Simulation summary

[GGA-PBE] ZnGa2Te4 (zinc gallium telluride) (C2): unit-cell parameter a = 8.568 Å, b lattice parameter = 11.99 Å, lattice constant c = 6.062 Å, mass density = 5.388 g/cm3, average distance from each atom to its closest neighbor = 2.673 Å [experiment: ZnGa2Te4 (defect chalcopyrite or defect stannite): density = 5.57 g/cm³ (298 K)]
[GGA-PBEsol] Co2Ni3Si10 (I4/mmm): unit-cell parameter a = 3.776 Å, lattice constant c = 26.71 Å, mass density = 5.013 g/cm3, average distance from each atom to its closest neighbor = 2.300 Å, d_min(Si–first shell) = 2.291 Å, longest Si bond length in the first coordination shell = 2.707 Å